Within r2SCAN, interstitial Al in Al3Ni [Pnma] (remark: this method missed its lab check on diffusion in compounds; its lowest form is Al on Ni's site plus Ni interstitial) is found to have a migration barrier (along a) of 0.77 eV, an activation energy of diffusion, formation plus migration (along a, stoichiometric crystal at 300 °C) of 2.80 eV, a migration barrier counted from the lowest metastable state on its path (along a) of 0.41 eV, a migration barrier (along b) of 0.49 eV, an activation energy of diffusion, formation plus migration (along b, stoichiometric crystal at 300 °C) of 2.51 eV and a migration barrier counted from the lowest metastable state on its path (along b) of 0.12 eV.
Within RPBE on r²SCAN geometries, Si diffusion via vacancies in HfN [Fm-3m, no. 225] (on the N sublattice, in a pair with one N vacancy) (remark: not checked against measurements; activation energies built on it missed their lab check) is found to have a migration barrier (in all three dimensions) of 3.39 eV and a top of the highest hop in which the guest moves (above the lowest guest-vacancy pair) of 3.39 eV.
Interstitial vanadium diffusion in polar orthorhombic HfO2 [Pca21, no. 29] (path: the lowest for long-range travel along one line, charge +2) was studied in PBEsol (remark: depends on the cell's size; not checked against measurements), where its migration barrier equals 2.78 eV and its migration volume (positive if pressure raises the barrier) equals -3.0 Å³.
Mo_i diffusion in Ti5Si3 [P63/mcm, no. 193] was studied in PBEsol on r²SCAN geometries (remark: not checked against measurements; a lower, disordered structure isn't counted; a lower path may be missing), where its migration barrier (along [001]) equals 0.49 eV, its solution energy at the highest saddle (against bulk Mo) equals 3.05 eV and its migration barrier as a true interstitial, never resting on a host atom's site equals 0.34 eV.